Computed values

LAK predicts that Zr₈Co₂IrPt (P422, No. 89) (superlattice with a 1 + 1 repeat) has a density of states within about 0.4 eV of the Fermi energy of 1.108 states/eV per atom.
GGA-PBEsol gives TiV₃ (P4/nmm, No. 129) a density of states within about 0.4 eV of the Fermi energy of 1.648 states/eV per atom.
r²SCAN predicts that MnCoFe₆Pd₂Ni₂ (Pm, No. 6) (superlattice with a 1 + 1 repeat) has a density of states within about 0.4 eV of the Fermi energy of 0.740 states/eV per atom, a spin polarisation near the Fermi level of -60.80 % and a highest spin moment of any atom of 3.315 μ_B.
GGA-PBEsol predicts that La₂NiPtGe₄ (C2/m, No. 12) (superlattice with a 2 + 2 repeat) has a density of states within about 0.4 eV of the Fermi energy of 0.430 states/eV per atom.
vdW-DF-cx predicts that CdHgSeS (R3m, No. 160) (superlattice with a 1 + 1 repeat) has a density of states within about 0.4 eV of the Fermi energy of 0.410 states/eV per atom.
GGA-PBEsol gives hcp Cu (P6₃/mmc, No. 194) a density of states within about 0.4 eV of the Fermi energy of 0.315 states/eV per atom.
TASK predicts that Fe3AlSi2 (P4/mmm) has a density of states within about 0.4 eV of the Fermi energy of 0.571 states/eV per atom.
TM predicts that CdHgSe₂ (P4/mmm, No. 123) (superlattice with a 1 + 1 repeat) has a density of states within about 0.4 eV of the Fermi energy of 0.307 states/eV per atom.
AM05 predicts that Sc₂Rh₄Ni₂BC (P4/mmm, No. 123) (superlattice with a 1 + 1 repeat) (remark: doubtful: the average over energy may be far from the value at the Fermi level itself, and can even change the other way) has a density of states within about 0.4 eV of the Fermi energy of 0.496 states/eV per atom.
rev-vdW-DF2 predicts that Ni₃Pd₃Cd₂ (P3̄m1, No. 164) (superlattice with a 2 + 2 repeat) has a density of states within about 0.4 eV of the Fermi energy of 0.993 states/eV per atom, a spin polarisation near the Fermi level of -38.70 % and a highest spin moment of any atom of 0.516 μ_B.
r²SCAN predicts that Hf3Ti3Te4Se2 (R32) (1 + 1 superlattice) has a density of states within about 0.4 eV of the Fermi energy of 0.292 states/eV per atom.
vdW-DF gives SrNiCuAu (Pc, No. 7) (superlattice with a 2 + 2 repeat) (remark: doubtful: the average over energy may be far from the value at the Fermi level itself, and can even change the other way) a density of states within about 0.4 eV of the Fermi energy of 0.551 states/eV per atom.
MVS predicts that NbRu₃ (P6₃/mmc, No. 194) has a density of states within about 0.4 eV of the Fermi energy of 1.141 states/eV per atom.
GGA-PBEsol gives Rh2Cu3Ni3 (Pmmm) (1 + 1 superlattice) (remark: doubtful) a density of states within about 0.4 eV of the Fermi energy of 1.424 states/eV per atom.
DFT-LDA predicts that Ni₂BC (Amm2, No. 38) (superlattice with a 1 + 1 repeat) has a density of states within about 0.4 eV of the Fermi energy of 0.470 states/eV per atom.
r²SCAN predicts that Sc₂MnFeCoAl (P2₁/m, No. 11) (superlattice with a 1 + 1 repeat) has a density of states within about 0.4 eV of the Fermi energy of 0.838 states/eV per atom, a spin polarisation near the Fermi level of -25.40 % and a highest spin moment of any atom of 2.568 μ_B.
SCAN+rVV10 gives Ir₂SnPb (P6̄m2, No. 187) a density of states within about 0.4 eV of the Fermi energy of 0.500 states/eV per atom.
r²SCAN gives MoRh₂Ga (I4/mmm, No. 139) a density of states within about 0.4 eV of the Fermi energy of 0.756 states/eV per atom.
HSE gives MnCoN₂ (P4̄m2, No. 115) (superlattice with a 1 + 1 repeat) a density of states within about 0.4 eV of the Fermi energy of 0.306 states/eV per atom.
LAK gives TiAu₂ (P6/mmm, No. 191) a density of states within about 0.4 eV of the Fermi energy of 0.675 states/eV per atom.
HSE predicts that AlCo₂ (Fd3̄m, No. 227) has a density of states within about 0.4 eV of the Fermi energy of 0.251 states/eV per atom, a spin polarisation near the Fermi level of 15.69 % and a highest spin moment of any atom of 1.826 μ_B.
r²SCAN gives Ti₄NiPt (P4/mmm, No. 123) (superlattice with a 1 + 1 repeat) a density of states within about 0.4 eV of the Fermi energy of 0.735 states/eV per atom.
DFT-LDA gives ScGa₂ (P6/mmm, No. 191) a density of states within about 0.4 eV of the Fermi energy of 0.414 states/eV per atom.
WC predicts that Mn₂CoIrPt₄ (P4/mmm, No. 123) (superlattice with a 1 + 1 repeat) has a density of states within about 0.4 eV of the Fermi energy of 1.065 states/eV per atom, a spin polarisation near the Fermi level of 27.17 %, a highest spin moment of any atom of 3.238 μ_B, a MAE per atom (> 0 for easy axis) of 0.949 meV atom⁻¹, a magnetocrystalline anisotropy constant K (K > 0 for an easy axis) of 11.10 MJ/m³ and a μ_orb of the most magnetic element of 0.084 μ_B.
HSE12s gives AuIn₂ (P6₃/mmc, No. 194) a density of states within about 0.4 eV of the Fermi energy of 0.291 states/eV per atom.
HSE predicts that Zr₂PtCo₃Ge₄ (P4̄m2, No. 115) has a density of states within about 0.4 eV of the Fermi energy of 0.314 states/eV per atom.
GGA-PBEsol gives Pd₄AgAuSn₂ (P4/mmm, No. 123) (superlattice with a 1 + 1 repeat) a density of states within about 0.4 eV of the Fermi energy of 0.386 states/eV per atom.
r²SCAN gives BaLaLuO₂ (Pmmn, No. 59) (superlattice with a 2 + 2 repeat) a density of states within about 0.4 eV of the Fermi energy of 0.719 states/eV per atom.
TM gives BaTiS3 (Pm-3m) a density of states within about 0.4 eV of the Fermi energy of 0.243 states/eV per atom.
r²SCAN-L gives TaIr₅ (Cmmm, No. 65) a density of states within about 0.4 eV of the Fermi energy of 0.660 states/eV per atom.
GGA-PBEsol predicts that RhAuCd₂In₂ (P4mm, No. 99) (superlattice with a 3 + 3 repeat) has a density of states within about 0.4 eV of the Fermi energy of 0.439 states/eV per atom.
r²SCAN gives Mg4NiPdAl2 (P-3m1) (2 + 2 superlattice) (remark: doubtful: the k-mesh, or the interpolation on it, may be too coarse) a density of states within about 0.4 eV of the Fermi energy of 0.316 states/eV per atom.